RPBE//rev-vdW-DF2 gives the decomposition of adsorbed cyclo[CH2CH2CHCHCH] to adsorbed cyclopentadiene and adsorbed H on Mo(110) (remark: not checked against measurements) a reaction energy for separately adsorbed reactants and products of -0.46 eV.

r2SCAN+rVV10 gives the reaction HfCp(NMe2)3 → Hf(C5H5)(NMe2)2* + NMe2* (HfCp(NMe2)3 = (cyclopentadienyl)tris(dimethylamido)hafnium) at a full inhibitor layer of 1,2,4-triazole (bound by triazole → C2H3N3*; 3.8 per nm²), less one molecule per cell, on bare Ru(0001) (1.57 nm² cell) (remark: not checked against measurements) an adsorbed-product state energy with respect to the isolated reactants of -1.22 eV.

transition-state theory on HSE06-D3(BJ)//r2SCAN+rVV10 predicts that the reaction NH3(g) → NH2* + H* (dissociative adsorption; NH2 goes to the Si atom and H to the Ge atom) at the two atoms of one dimer (bare Si and bare Ge) on clean Si(001)-2×1 (2.36 nm² cell) (remark: r2SCAN+rVV10 missed its lab check on barriers) has a decadic logarithm of the rate per available site in 1/s, from the gas phase over the barrier, at 1 Torr and 600 °C of 4.3, a decadic logarithm of the rate per available site in 1/s, from the gas phase over the barrier, at 1 Torr and 800 °C of 3.9, a decadic logarithm of the rate per available site in 1/s, from the gas phase over the barrier, at 1 Torr and 1000 °C of 3.8, a log k (base 10, s⁻¹) referenced to the adsorbed state, T = 400 °C of 4.0, a log k (base 10, s⁻¹) referenced to the adsorbed state, T = 600 °C of 6.0 and a log k (base 10, s⁻¹) referenced to the adsorbed state, T = 800 °C of 7.3.

RPBE//rev-vdW-DF2 gives the reaction SiCl3F* → SiCl2F* + Cl* on Si-terminated NiSi2(111) (remark: the reactant is unbound in this method, so this means little) an Ea from the adsorbed reactant of 1.02 eV.